DFT results

Within r2SCAN, KNaNdO₅Ta (No. 129) is found to have an O 2p PDOS per atom integrated over occupied states of 5.0 and a barycentre of the filled part of the O 2p band referenced to the valence band edge Ev of -1.97 eV. K₆MgO₄ (No. 186) was studied in r2SCAN, where its K 3p PDOS per atom integrated over occupied states equals 6.0, its barycentre of the filled part of the K 3p band referenced to the valence band edge Ev equals -13.31 eV, its O 2p PDOS per atom integrated over occupied states equals 5.4 and its barycentre of the filled part of the O 2p band referenced to the valence band edge Ev equals -0.63 eV.